crystal, symmetry, theory, heat of formation [eV/atom]
ordered Zr2.5Ti0.5Zn2, "P4/mmm, tetragonal", PBEsol, -0.2